{"compound": "hexagonal ZrSc2O", "space_group": "P63/mmc, #194", "method": "r²SCAN+D3(BJ)", "volume [Å³ per atom]": 17.1}
{"compound": "Pd6CuAl2", "space_group": "Fmmm", "system": "(100) surface, 8.0 Å film", "method": "HSE12s", "density of states within about 0.2 eV of the Fermi level [states/eV per atom]": 0.236}
{"compound": "orthorhombic Ga2PtLa", "space_group": "Cmcm, #63", "method": "HSE", "density of states within about 0.2 eV of the Fermi level [states/eV per atom]": 0.498}
{"compound": "rhombohedral ordered Hg0.6Zn0.4Te", "space_group": "R3m, #160", "method": "HISS", "calculated band gap [eV]": 0.85}
{"compound": "trigonal Ga3N2P", "space_group": "P3m1, #156", "system": "(11-20) face, 5.1 Å film", "method": "HSE12", "remark": "doubtful: it includes the strain energy of another functional's geometry", "surface energy [J/m²]": 0.94}
{"compound": "rhombohedral Ga2Ru3V3", "space_group": "R3m, #160", "method": "r²SCAN", "density of states within about 0.2 eV of the Fermi level [states/eV per atom]": 0.555}
{"compound": "tetragonal FeRu2V5", "space_group": "I4/mmm, #139", "system": "(100) face, 4.1 Å film", "method": "r²SCAN", "mean distance to the nearest neighbour [Å]": 2.367, "distance between the film's outermost nuclei [Å]": 2.249, "shortest distance between two atoms [Å]": 2.273}
{"compound": "trigonal Ni2IrSb6", "space_group": "P-31m, #162", "system": "(11-20) face, 6.6 Å film", "method": "r²SCAN", "mean distance to the nearest neighbour [Å]": 2.528, "distance between the film's outermost nuclei [Å]": 5.399, "shortest distance between two atoms [Å]": 2.501}
{"compound": "orthorhombic ordered Ba0.75Sr0.25O2", "space_group": "Immm, #71", "method": "r²SCAN", "volume [Å³ per atom]": 16.0}
{"compound": "Sc2InS", "space_group": "R3m", "method": "GGA-PBEsol", "lowest optical phonon at the zone centre (negative if imaginary) [cm⁻¹]": 87.58}
{"compound": "orthorhombic Ir4MnV3", "space_group": "Cmmm, #65", "system": "Ir-site Cu (site 2 of 2), 1 in 16", "method": "r²SCAN+rVV10", "remark": "doubtful: it includes the strain energy of another functional's geometry", "substitution energy [eV]": 1.21}
{"compound": "LiSnBr3", "space_group": "Cmc21", "system": "sheet, 1 layer", "method": "vdW-DF2", "cleavage energy [J/m²]": 0.18}